At the GGA-PBEsol level, the (100) surface of AgHf2 [I4/mmm, tetragonal] (6.4 Å thick film) shows a WF of 3.22 eV.
At the LDA level, a Sn dopant on an In site (SnIn) in a sheet of InTe (1 out of 18) shows a WF of 4.26 eV.
At the LDA level, the (11-20) surface of CSi3 [R3m] (8.2 Å film) shows a WF of 4.86 eV.
According to GGA-PBE, the (110) surface of Ni2GeSi [Pmm2] (9.1 Å film) has a WF of 4.65 eV.
At the r²SCAN level, the (100) surface of epsilon-AuSn2 (3.5 Å thick film) shows a WF of 4.54 eV.
According to PBE+D3, a neutral Te-site vacancy (VTe) (site 3 of 6) in a sheet of BiSb3Te6 (20-atom supercell) has a WF of 4.21 eV.
According to GGA-PBEsol, the (010) surface of CN2Ti2V [Immm, orthorhombic] (4.2 Å thick film) has a WF of 3.08 eV.
According to GGA-PBE, the (11-20) surface of N2NbV [P-6m2, hexagonal] (5.7 Å thick film) has a WF of 3.97 eV.